Simulation summary

WNi4 in I4/m, (110) surface, 4.0 Å film | DFT (PBEsol) | average nearest-neighbor distance: 2.440 Å | vertical distance between the film's topmost and bottommost nuclei: 3.060 Å | smallest interatomic separation: 2.437 Å
indium gallium telluride InGa5Te6 in Cm, no. 8 | optB88-vdW | me*: 0.18 m_0
In5P3Sb2(100) surface in Imm2, no. 44, thickness t = 4.3 Å | r2SCAN meta-GGA | theoretical minimum direct band gap: 1.798 eV
SnSi4C5 in P3m1, no. 156, Bi at the Sn position, 1 in every 4 substituted | RPBE | cell spin magnetic moment: 0.938 μB | maximum local spin moment: 0.233 μB
niobium tungsten tin sulfide NbW2SnS8 in P-6m2, no. 187, Te at the S position (site 2 of 4), 1 in every 24 substituted | GFN1-xTB (tight binding) (remark: doubtful: it relaxed to a cell whose proportions differ from the given one's by over 8%) | near-Fermi-level density of states (DOS, window half-width ≈ 0.4 eV): 0.328 states/eV per atom
β-cristobalite SiO2 in I-42d | DFT-LDA | theoretical bandgap energy: 5.7 eV; vs expt.: SiO2 (amorphous, fused silica): band gap = 9.0 eV (298 K)
Sn3GeO8 in C2/m, no. 12, neutral O-site vacancy (site 1 of 3), 36-atom supercell, elemental reference states | DFT (PBE) (remark: doubtful) | formation energy E_f: 3.3 eV
BAlP2 in R3m, no. 160 | DFT (PBEsol) | lattice constant a: 3.507 Å | lattice parameter c: 17.87 Å
Tl2ClBr(11-20) surface in R-3m, no. 166, thickness t = 9.1 Å | DFT (PBE) | electron affinity: 2.5 eV
Si4CGe3 in R3m, no. 160, P at the Si position (next to 1 C), 1 in every 16 substituted | GFN1-xTB (tight binding) | near-Fermi-level density of states (DOS, window half-width ≈ 0.4 eV): 0.175 states/eV per atom
sodium copper fluoride Na2CuF4 in P21/c, no. 14, (010) slab, thickness t = 13.8 Å | DFT (PBEsol) | ionization potential: 5.3 eV
Al7InP6As2 in C2, no. 5 | HSEsol (remark: doubtful: it includes the strain energy of another functional's geometry) | mixing enthalpy with respect to I212121 In4P3As and I212121 Al4P3As: 4.632 meV per atom
Co-Ni-Al compound CoNiAl2 in P4/mmm, no. 123, (110) slab, thickness t = 7.9 Å | DFT-LDA | vacuum work function: 5.0 eV
zinc cobalt bromide ZnCo3Br8, 2D sheet | DFT (PBEsol) | magnetic moment: 0.8 μ_B/atom
CoNiCu in Imm2, (010) surface, 7.0 Å film | DFT (PBEsol) | surface energy γ: 2.4 J/m²
B2 CoAl(110) surface in Pm-3m, no. 221, thickness t = 6.0 Å | DFT (PBEsol) | vacuum work function: 4.9 eV
Zr3C2 in R-3c, neutral C interstitial, 30-atom cell, C-rich | DFT-LDA (remark: doubtful: it includes the strain energy of another functional's geometry) | formation energy E_f: -1.8 eV
Y2Nb2N4SeS in P-6m2, no. 187 | DFT (PBEsol) | theoretical E_gap (HOMO-LUMO): 0.000 eV
zirconium titanium vanadium nitride ZrTiVN3 in P3m1, no. 156, neutral N-site vacancy (next to 3 Ti and 3 V), 24-atom simulation cell | DFT-LDA | near-Fermi-level density of states (DOS, window half-width ≈ 0.4 eV): 0.505 states/eV per atom | cell spin magnetic moment: 0.024 μB | maximum local spin moment: 0.087 μB
Sb2Te3 in R-3m, sheet, 3 layers | PBEsol+D3(BJ) | theoretical minimum direct band gap: 0.248 eV
tin oxide SnO, As at the O position in a sheet, As doping level: 25% | DFT (PBE) (remark: doubtful) | vacuum work function: 3.7 eV
In2Al2SbPAs2 in Pm, no. 6 | LAK | me*: 0.16 m_0
PbSnO2 in P4mm, sheet, 1 layer | r2SCAN meta-GGA (remark: doubtful) | ionization potential: 4.4 eV
cubic AlSb(110) surface, thickness t = 8.7 Å | r2SCAN meta-GGA | ionization potential: 5.1 eV; vs expt.: ionisation energy = 5.22 eV (single crystal, (110) face, 2e+17 carriers per cm³, 300 K, p-type, photoemission threshold)
MoSeTe in P63mc, no. 186 | DFT-LDA | V/N: 21 Å3/atom
Ni-Ag compound NiAg3 in Pm-3m, no. 221, (111) slab, thickness t = 4.5 Å | DFT (PBEsol) (remark: doubtful) | near-Fermi-level density of states (DOS, window half-width ≈ 0.2 eV): 0.672 states/eV per atom
Cu2WS2Se2 in Cmm2, no. 35, 2D sheet, 1L nanosheet | optB88-vdW (remark: doubtful) | me*: 1.18 m_0
ruthenium palladium nickel germanide RuPd2NiGe2 in P-4m2, no. 115, (001) slab, thickness t = 12.8 Å | MACE-MPA-0 (machine-learned potential) | surface energy γ: 1.1 J/m²
scandium indium aluminum oxide Sc2InAlO6 in R3, no. 146, neutral In-site vacancy, 40-atom supercell, elemental reference states | DFT (PBE) | formation energy E_f: 7.1 eV
niobium titanium sulfide NbTiS4 in P-6m2, no. 187, neutral Nb-site vacancy, 24-atom supercell, elemental reference states | PBE+D3(BJ) | formation energy E_f: 5.9 eV
LaCuOSe(100) surface in P4/nmm, no. 129, thickness t = 6.0 Å | LAK | electron affinity: 2.2 eV
hafnium zirconium oxide HfZrO4 in I41/a, no. 88 | DFT (PBEsol) | lattice constant a: 5.048 Å | lattice parameter c: 10.31 Å | crystallographic density Dx: 8.439 g/cm^3 | average nearest-neighbor distance: 2.060 Å | average distance between Zr and its 4 nearest neighbours: 2.078 Å